Crystal & System & Method & Remark & Result \\
\hline
amorphous InGaZnO4 of low density (4.75 g/cm³) & Ga atom (bonded to 4 O; 4.00 Å from the defect) at an O vacancy (charge 0; the missing O was bonded to 3 In; nearest metals In at 1.8 Å, In at 1.9 Å, In at 2.3 Å, Ga at 3.2 Å and Zn at 3.6 Å) & r2SCAN & such values missed their lab check; a learned potential made the glass & C_Q(⁷¹Ga) 11.2 MHz; quadrupolar asymmetry 0.60 \\
the reaction Mo(NO)* → Mo* + NO* on Mo(321) & - & rev-vdW-DF2 & - & transition-state Mo–O bond length for the bond being broken 3.49 Å; imaginary frequency of the transition state (magnitude, rigid slab) 110 cm-1; q_ads(TS), net Bader charge -1.33 e; ΔZPE‡ (forward) 0.00 eV \\